{"compound": "a-In–Ga–Zn–O with cation ratio In:Ga:Zn = 1:1:2", "system": "O atom (bonded to 2 In and 1 Ga; 3.17 Å from the defect) at an O vacancy holding one H (charge +1; as H on metal; the missing O was bonded to 1 In, 1 Ga and 2 Zn; nearest metals Zn at 1.9 Å, Zn at 1.9 Å, In at 2.3 Å, Ga at 2.9 Å and Ga at 3.6 Å)", "method": "HSE06 on r2SCAN geometries", "remark": "such values missed their lab check; a learned potential made the glass", "¹⁷O quadrupolar coupling constant C_Q [MHz]": 5.02}
{"compound": "underdense amorphous InGaZnO4 of density 5.24 g/cm³", "system": "O atom (bonded to 3 In and 1 Ga; 3.43 Å from the defect) at interstitial H (charge -1; as a hydroxyl; nearest metals In at 2.5 Å, In at 2.7 Å, Zn at 2.8 Å, In at 2.8 Å and In at 3.1 Å)", "method": "LAK on r2SCAN geometries", "remark": "such values missed their lab check; a learned potential made the glass; metals trap two of the electrons, and in HSE06 such forms are almost never as stable as charge +1; includes a lasting rearrangement of the glass", "¹⁷O quadrupolar coupling constant C_Q [MHz]": -2.73}